Co2Ir3 in P6_3/mmc, No. 194, (10-10) surface plane / r²SCAN / work function Φ: 5.16 eV
Sc2Zr2RhIn in P4/mmm, No. 123 / r²SCAN / theoretical density: 6.58 g cm⁻³ / ΔE vs. competing phases: 35 meV per atom / cohesive energy (E_coh): 5.08 eV per atom / total DOS at the Fermi energy: 0.75 per eV per atom
Mg4Zn7Al10 in P-3, (0001) surface / r²SCAN / surface energy per unit area: 0.85 J/m2
Nd4O5Te in P-3m1, No. 164 / HSE / average volume per atom: 18.1 Å^3/atom
Ti2PbB2 in P-6m2 / GGA-PBEsol / total magnetic moment per atom: 0.00 Bohr magnetons per atom
Sc2CrO6 in I-42m, No. 121 / r²SCAN / bulk elastic modulus: 161 GPa
La5CTe4 in I4/m, (001) surface / RPBE / N adsorption energy (RPBE): -1.87 eV
MgCuSn2SiAs5 in P1, No. 1 / HSE / calculated bandgap energy: 0.84 eV